Computed values

Formula, Space group, System, Method, Remark, Result
amorphous Al2O3 with 7.2 F per nm², -, "O atom (bonded to C, and to Al of the surface) of intact adsorbed acetylacetone (enol), coverage 0.90 per nm²", r²SCAN on r²SCAN+rVV10 geometries, "one small patch, and a learned potential made the glass; the surface is metastable, as it has a lower form", "Bader charge of O (ground state) -1.33 e; Bader charge of O (with the core hole, counting its charge) -0.77 e; adsorbate's gain of Bader electrons with the core hole (which overstates the charge transfer) 0.10"
amorphous In-Ga-Zn oxide (In:Ga:Zn = 3:1:1), -, "O atom (neighbours Zn at 1.85 Å (which has 4 O), Zn at 1.93 Å (4 O), In at 2.12 Å (6 O); 2.59 Å from the defect) at interstitial H (charge 0; as H on metal; nearest metals Zn at 1.7 Å, In at 1.9 Å, In at 3.4 Å, In at 3.5 Å and Zn at 3.6 Å)", HSE06 on r²SCAN geometries, a learned potential made the glass; the structure isn't a minimum in HSE06; this form is never the stable one in HSE06, net s spin on the atom (in its PAW sphere) 0.004 electrons; net p spin on the atom (in its PAW sphere) 0.122 electrons
isolated Ba⁰–Hg⁰ atom pair, -, "lowest electronic state found, spin-unrestricted", scalar-relativistic r²SCAN, -, net number of unpaired spins (1.5 Å apart) 2; net number of unpaired spins (1.6 Å apart) 2; net number of unpaired spins (1.8 Å apart) 2; net number of unpaired spins (2 Å apart) 2; net number of unpaired spins (2.2 Å apart) 2; net number of unpaired spins (2.4 Å apart) 2
isolated Ni⁰–La⁰ atom pair, -, "lowest electronic state found, head-on collision, by centre-of-mass energy", scalar-relativistic CCSD(T), "not checked against measurements; less sure, as one determinant describes the pair poorly", distance of closest approach (at 100 eV) 1.069 Å
non-crystalline InGaZnO₄, -, "O atom (bonded to 1 In, 1 Ga and 1 Zn; 3.09 Å from the defect) at interstitial H (charge +1; as a hydroxyl; nearest metals In at 2.4 Å, In at 2.7 Å, Zn at 2.8 Å, Ga at 2.8 Å and In at 2.9 Å)", LAK on r²SCAN geometries, such values missed their lab check; a learned potential made the glass, quadrupole coupling C_Q of ¹⁷O 4.78 MHz
single oxygen vacancy with 2 extra Cl near the amorphous SiO₂/amorphous InGaZnO₄ heterointerface (model 2), -, 1.2 Å into the amorphous InGaZnO4 from interface 1, HSE06, one site in one model; includes a wider rearrangement of the stack; this method missed its lab check, transition level above valence band of amorphous InGaZnO4 (+2/0) 1.27 eV
gas-phase DI process e⁻ + Fe(C₂H₄)(CO)₄ → 2e⁻ + Fe(C₂H₄)(CO)₃⁺ + CO, -, -, r²SCAN-D4//ωB97X-D3(BJ), not checked against measurements; the double hybrid and the other functionals disagree; a ground state's spin is unsure, thermochemical threshold energy at 0 K 9.40 eV
"decomposition SiHCl₃* → SiCl₃* + H* over MnP-structured RhSi (011), Si termination, axes b < a < c", -, -, harmonic transition-state theory on RPBE//rev-vdW-DF2, -, "log10 of the backward rate constant in s⁻¹ (300 °C, per site at unit coverages) 6.4; log10 of the reaction probability per collision from the gas (300 °C) -7.3"
a-Si₃N₄ with 4.3 NH₂/nm² and 4.3 NH/nm², -, "reaction N-H* + Hf(OtBu)4 → N-Hf(OtBu)3* + tBuOH (Hf(OtBu)4 = tetrakis(tert-butoxo)hafnium) at a full inhibitor layer of butanal (bound by butanal → C4H8O*; 0.9 per nm²), 1.16 nm² cell, gas at 10 Pa", transition-state theory on rev-vdW-DF2//r²SCAN+rVV10, not checked against measurements; an unconfirmed saddle; its edge-sharing tetrahedra may be unusually reactive; one patch of a glass that a learned potential made; the slab has a lower form; with estimated vibrations, log10 of the reverse rate constant in s⁻¹ (250 °C) 7.9; log10 of the reaction probability per collision (250 °C) -6.9
"V_Sn in free-standing single-layer SnS, puckered structure", -, -, r²SCAN+rVV10, an unsure charge correction; such values missed their lab check, transition level above valence band (+2/0) -0.15 eV; transition level below conduction band (+2/0) 2.02 eV; transition level relative to the vacuum level (+2/0) -5.11 eV
glassy SiO₂, -, "one CO2 molecule, at one cell's bottleneck, in a ring of 9 Si and 9 O atoms, centred 2.4 Å from the nearest atom of the undisturbed glass, closest contact C to O 2.53 Å", transition-state theory on r²SCAN+rVV10, not checked against measurements; a learned potential made the glass; uncertain by an order of magnitude or more; a real film may be far more permeable, "log10 of the permeability in mol/(m s Pa) (that cell's, dilute gas, 200 °C) -14.4; log10 of the permeability in mol/(m s Pa) (that cell's, dilute gas, 400 °C) -14.5; log10 of the permeability in mol/(m s Pa) (that cell's, dilute gas, 900 °C) -14.5"
TaN, P-62m, "O interstitial defect, under 1 bar each of H2O and H2, if no compound forms", PBEsol on rescaled r²SCAN geometries, not checked against measurements, log10 of the solubility in O atoms per host atom (100 °C) -6.6; log10 of the solubility in O atoms per host atom (400 °C) -4.9; log10 of the solubility in O atoms per host atom (800 °C) -4.0